{"compound": "single Ag adatom on the Ag(111) surface", "method": "r2SCAN+rVV10", "shortest distance to an Ag atom at the transition state of the lowest-barrier hop [Å]": 2.65, "elevation above the unadsorbed surface's outermost atom at the activated state of the easiest hop [Å]": 2.08, "q_Bader at the saddle point of the easiest hop [e]": 0.02, "adatom spin moment magnitude (Hirshfeld) at the lowest-barrier hopping saddle point [Bohr magnetons]": 0.00}